r2SCAN meta-GGA run on hexagonal Zr₅RuSb₃ (0001) (space group #193) finished: surface formation energy = 1.29 J/m^2
r2SCAN meta-GGA run on half-Heusler ScPtSn finished: total magnetic moment per atom = 0.00 Bohr magnetons per atom